RbCr(C2O4)2·2H2O in C2/m; HSE06; optical permittivity ε_opt 2.33; refractive index n 1.53; optical anisotropy Δn 0.246; normal-incidence reflectance below the band gap 0.043; electronic contribution to the polarizability 17.9 Å³ per formula unit
MgH4C4O6 in I222; HSE06; optical permittivity ε_opt 2.48; refractive index n 1.58; optical anisotropy Δn 0.056; normal-incidence reflectance below the band gap 0.050; electronic contribution to the polarizability 10.5 Å³ per formula unit
C2H12N6O8S2Zn in I-42d; r2SCAN and r2SCAN+rVV10 (remark: has imaginary modes); optical permittivity ε_opt 2.35; refractive index n 1.53; optical anisotropy Δn 0.004; normal-incidence reflectance below the band gap 0.044; electronic contribution to the polarizability 23.2 Å³ per formula unit; maximum polar LO phonon wavenumber 3664 cm^-1
P2-NaCoO2 in P6_3/mmc; r2SCAN+U; optical permittivity ε_opt 4.86; lattice contribution to the static dielectric constant 3.10; refractive index n 2.21; optical anisotropy Δn 0.589; normal-incidence reflectance below the band gap 0.141; electronic contribution to the polarizability 5.03 Å³ per formula unit
BaU2O7 in I4_1/amd; r2SCAN; optical permittivity ε_opt 4.29; lattice contribution to the static dielectric constant 13.3; refractive index n 2.07; optical anisotropy Δn 0.295; normal-incidence reflectance below the band gap 0.122; electronic contribution to the polarizability 19.2 Å³ per formula unit
BiCoSnO5 in C2/c; HSE06; optical permittivity ε_opt 5.26; refractive index n 2.29; optical anisotropy Δn 0.205; normal-incidence reflectance below the band gap 0.154; electronic contribution to the polarizability 15.0 Å³ per formula unit
Eu2(CN2)Cl2 in C2/m; r2SCAN and HSE06; optical permittivity ε_opt 3.39; lattice contribution to the static dielectric constant 4.13; refractive index n 1.84; optical anisotropy Δn 0.230; normal-incidence reflectance below the band gap 0.088; electronic contribution to the polarizability 15.2 Å³ per formula unit
Sr3P2S8 in R-3c; r2SCAN and r2SCAN+rVV10; optical permittivity ε_opt 4.01; lattice contribution to the static dielectric constant 4.00; refractive index n 2.00; optical anisotropy Δn 0.014; normal-incidence reflectance below the band gap 0.111; electronic contribution to the polarizability 40.2 Å³ per formula unit
BiMnO(PO4) in P2_1/c; HSE06; optical permittivity ε_opt 3.56; refractive index n 1.89; optical anisotropy Δn 0.066; normal-incidence reflectance below the band gap 0.094; electronic contribution to the polarizability 11.8 Å³ per formula unit
Ge2VO6 in C2/c; HSE06; optical permittivity ε_opt 3.76; refractive index n 1.94; optical anisotropy Δn 0.089; normal-incidence reflectance below the band gap 0.102; electronic contribution to the polarizability 13.0 Å³ per formula unit
Bi4Ti3O12 in Cc; HSE06; optical permittivity ε_opt 5.79; refractive index n 2.41; optical anisotropy Δn 0.074; normal-incidence reflectance below the band gap 0.170; electronic contribution to the polarizability 35.9 Å³ per formula unit [expt.: Bi4Ti3O12 (phase not stated): refractive index 2.59 (single crystal)]
Sc6ReO12 in R-3; r2SCAN and HSE06; optical permittivity ε_opt 4.63; lattice contribution to the static dielectric constant 21.7; refractive index n 2.15; optical anisotropy Δn 0.051; normal-incidence reflectance below the band gap 0.133; electronic contribution to the polarizability 28.1 Å³ per formula unit
CaBi2B4O10 in P-1; r2SCAN; optical permittivity ε_opt 3.66; lattice contribution to the static dielectric constant 11.4; refractive index n 1.91; optical anisotropy Δn 0.084; normal-incidence reflectance below the band gap 0.098; electronic contribution to the polarizability 22.6 Å³ per formula unit
Mn(NO3)2 in Pa-3; HSE06; optical permittivity ε_opt 2.53; refractive index n 1.59; optical anisotropy Δn 0.000; normal-incidence reflectance below the band gap 0.052; electronic contribution to the polarizability 9.08 Å³ per formula unit
Ag2MgSnSe4 in I-42m; r2SCAN and r2SCAN+rVV10; optical permittivity ε_opt 7.60; lattice contribution to the static dielectric constant 2.33; refractive index n 2.76; optical anisotropy Δn 0.097; normal-incidence reflectance below the band gap 0.219; electronic contribution to the polarizability 35.4 Å³ per formula unit
zinc-blende BeS in F-43m; HSE06; optical permittivity ε_opt 4.90; refractive index n 2.21; optical anisotropy Δn 0.000; normal-incidence reflectance below the band gap 0.143; electronic contribution to the polarizability 3.90 Å³ per formula unit
CdZnTe2 in P-4m2; HSE06; optical permittivity ε_opt 7.22; refractive index n 2.69; optical anisotropy Δn 0.011; normal-incidence reflectance below the band gap 0.209; electronic contribution to the polarizability 20.1 Å³ per formula unit
BaSrPdO3 in Imm2; HSE06; optical permittivity ε_opt 4.69; refractive index n 2.17; optical anisotropy Δn 0.253; normal-incidence reflectance below the band gap 0.136; electronic contribution to the polarizability 12.9 Å³ per formula unit
Ca2BN2H in Pnma; r2SCAN; optical permittivity ε_opt 3.90; lattice contribution to the static dielectric constant 6.43; refractive index n 1.98; optical anisotropy Δn 0.169; normal-incidence reflectance below the band gap 0.107; electronic contribution to the polarizability 9.77 Å³ per formula unit
Y2AgCuO4 in P-6m2; HSE06; optical permittivity ε_opt 4.14; refractive index n 2.03; optical anisotropy Δn 0.090; normal-incidence reflectance below the band gap 0.116; electronic contribution to the polarizability 15.5 Å³ per formula unit
Ba6Y2Fe4O15 in P2/c; r2SCAN+U and HSE06; optical permittivity ε_opt 3.88; lattice contribution to the static dielectric constant 14.6; refractive index n 1.97; optical anisotropy Δn 0.038; normal-incidence reflectance below the band gap 0.106; electronic contribution to the polarizability 52.0 Å³ per formula unit
WO3 in P-42_1m; r2SCAN (remark: has imaginary modes); optical permittivity ε_opt 5.17; refractive index n 2.27; optical anisotropy Δn 0.195; normal-incidence reflectance below the band gap 0.151; electronic contribution to the polarizability 7.74 Å³ per formula unit; maximum polar LO phonon wavenumber 1060 cm^-1 [expt.: WO3 (P21/c): electronic permittivity 5 (300 K), refractive index 2.5 (single crystal, 298 K, mean of principal indices, modified Chaulnes method), size of the birefringence 0.42 (single crystal, 298 K, maximum birefringence, modified Chaulnes method)]
delafossite CuFeO2 in R-3m; r2SCAN+U and PBEsol+U; optical permittivity ε_opt 10.2; lattice contribution to the static dielectric constant 7.43; refractive index n 3.19; optical anisotropy Δn 0.112; normal-incidence reflectance below the band gap 0.273; electronic contribution to the polarizability 8.22 Å³ per formula unit
Cu3VSe2S2 in Cmm2; r2SCAN; optical permittivity ε_opt 7.31; lattice contribution to the static dielectric constant 0.38; refractive index n 2.70; optical anisotropy Δn 0.039; normal-incidence reflectance below the band gap 0.212; electronic contribution to the polarizability 26.6 Å³ per formula unit